DFT results

compound; method; valence band offset (BaZnF4 relative to HfSiO4) [eV]; conduction band offset (BaZnF4 relative to HfSiO4) [eV]
orthorhombic BaZnF4(010)/zircon-type HfSiO4(100) heterostructure; r²SCAN+rVV10 with HSE06 band edges; -1.16; -1.28